First-principles data

InCs2F5 in P4/mmm was studied in PBEsol, where its cell volume per atom equals 23.1 Å³/atom.
Within PBEsol, SnAlCu6 in P-6m2 is found to have a mean density of states in a window of roughly ±0.2 eV centred on EF of 0.314 states/eV per atom.
Within AM05, Ca2Rh in I4/mcm is found to have a mean density of states in a window of roughly ±0.2 eV centred on EF of 0.591 states/eV per atom.
MgZn4SSe4 in R3m was studied in PBEsol, where its enthalpy of formation equals -0.78 eV per atom.